DFT results

[GAM] In2Al2AsSb3 (P-4m2): formation energy per atom = 0.16 eV atom⁻¹
[PBEsol] ScPt2In (I-4m2): formation energy per atom = -0.88 eV atom⁻¹
[rev-vdW-DF2] Ti2InN (P63/mmc): formation energy per atom = -1.19 eV atom⁻¹
[HSE06] ordered Zn₀.₂₅Cd₀.₇₅Te (R3m): formation energy per atom = -0.59 eV atom⁻¹
[PET-OMat-S (machine-learned potential)] TaTiMo₂P₄ (Amm2): formation energy per atom = -0.82 eV atom⁻¹
[vdW-DF3-opt2] ordered Zr₂As₀.₅P₀.₅ (Imma) (remark: doubtful: it includes the strain energy of another functional's geometry): formation energy per atom = -0.98 eV atom⁻¹
[r2SCAN] Ta₂WMoC₂ (Pm): formation energy per atom = -0.41 eV atom⁻¹
[LDA] HfAu₂Zn (Fm3̄m): formation energy per atom = -0.53 eV atom⁻¹
[rVV10] SnSc₄Te₇ (P3̄m1): formation energy per atom = -0.99 eV atom⁻¹
[PET-OMat-S (machine-learned potential)] Be2Ge2PBiAs2 (C2): formation energy per atom = -0.06 eV atom⁻¹
[HSE06] ordered W₀.₃₇₅Mo₀.₆₂₅ (P4/mmm): formation energy per atom = 0.00 eV atom⁻¹
[PBEsol] Sc₂AgSi₂ (P4/mbm): formation energy per atom = -0.72 eV atom⁻¹